Calculated properties

## PtIr4Ti [F-43m, No. 216]
r2SCAN results
density: 17.91 g/cm³
mean distance to the nearest neighbour: 2.694 Å
lattice constant a: 7.213 Å
mean distance from the Ir site to its 6 nearest neighbours: 2.550 Å

## SrZnBiH [P3m1]
HSE06 results
volume: 22.7 Å³/atom

## Ca2MgF6 [P-31m, No. 162]
r2SCAN results
formation energy: -3.97 eV/atom

## MgTe [F-43m, No. 216], (001) plane strained biaxially by -0.8%
HSE06 results
calculated band gap: 3.27 eV
measured: unstrained MgTe (zincblende, F-43m): band gap = 3.4 eV (direct, low temperature)

## In4AlAsBi4 [R3m, No. 160]
r2SCANh+SOC results
remark: doubtful: the gap is so narrow that the bands may be crossed or inverted
calculated smallest direct gap: 0.207 eV

## PdSrH4 [Immm, No. 71], [001]–[100] shear strain: +4.5%
PET-OMAD-S (machine-learned potential) results
remark: without LO-TO splitting
highest zone-center phonon: 1920 cm-1

## AlGa5InP7 [R3m, No. 160]
HSE06 results
formation energy: -0.51 eV/atom

## ordered ScGe0.5Sn0.5O3 [R3, No. 146]
MGGAC results
electron effective mass: 0.78 m_e

## SnIn2CaO6 [R3, No. 146], (10-10) plane strained biaxially by +0.75%
MACE-MPA-0 (machine-learned potential) results
energy relative to the unstrained cell: 0.980 meV/atom
mean in-plane stress, positive in tension: 1.540 GPa

## Pt3Nb [Pm-3m, No. 221]
r2SCAN results
remark: without LO-TO splitting
highest zone-center phonon: 167 cm-1

## BiCaSe3 [C2/m, No. 12], in the BaBiSe3 lattice
HSE06 results
lowest optical phonon at the zone centre (negative if imaginary): -47.50 cm⁻¹

## In2Te [Cmcm, No. 63]
vdW-DF-cx results
volume: 30.7 Å³/atom

## In3P2Sb [I-4m2, No. 119], external pressure of 3 GPa
PET-OMAD-S (machine-learned potential) results
mean lattice thermal conductivity at 300 K: 8.654 W/(m K)
lattice thermal conductivity across the c axis at 300 K: 10.24 W/(m K)
mean lattice thermal conductivity at 300 K with a single isotope of each element: 8.679 W/(m K)

## LaYO3 [P-3m1], at 7.5 GPa
AM05 results
calculated band gap: 3.93 eV

## Zn4AgHf [P4/mmm, No. 123]
PBEsol results
density of states within about 0.2 eV of the Fermi level: 0.359 states/eV per atom
shear modulus (Hill average): 52.58 GPa
Young's modulus (Hill average): 136.3 GPa
elastic constant C11: 157.6 GPa
elastic constant C12: 88.11 GPa
elastic constant C13: 93.47 GPa

## Cu2Mg2Ba [I4/mmm, No. 139], +1.5% uniaxial strain parallel to [001]
HSE06 results
remark: without LO-TO splitting
highest zone-center phonon: 225 cm-1